Calculated properties

## cobalt disilicide [Fm-3m], Si_Co–V_Co defect complex
r²SCAN results
remark: not checked against measurements
migration volume: 3.3 Å³
magnitude of the imaginary frequency at the saddle point: 2.6 THz

## niobium trialuminide [I4/mmm], Nb_Al–V_Al defect complex, D0₂₂ phase
r²SCAN results
remark: not checked against measurements; uses lower magnetic states in which it wasn't relaxed
pressure derivative of the migration enthalpy, ∂H_m/∂p, for jumps within the basal plane: 1.3 Å³
effective attempt frequency from the Vineyard formula, within the basal plane: 16 THz
magnitude of the imaginary frequency at the saddle point for basal-plane migration: 3.8 THz

## Cu2Al3 [P-3m1], interstitial Al
r²SCAN results
remark: not checked against measurements
pressure derivative of the migration enthalpy, ∂H_m/∂p, for jumps within the basal plane: 2.0 Å³
effective attempt frequency from the Vineyard formula, within the basal plane: 2.9 THz
magnitude of the imaginary frequency at the saddle point for basal-plane migration: 1.7 THz

## lithium aluminide [Fd-3m], V_Al center
r²SCAN results
remark: not checked against measurements; its lowest form is Li vacancy plus Li on Al's site
migration volume: -5.0 Å³
attempt frequency from Vineyard theory: 350 THz
magnitude of the imaginary frequency at the saddle point: 4.3 THz